## NbMoSi2C4 (P3m1, No. 156), P3m1 ordering, 10% unlike pairs
mBEEF results
remark: doubtful: it includes the strain energy of another functional's geometry
ΔE relative to the P3m1 ordered structure (40% unlike pairs): -108.2 meV per atom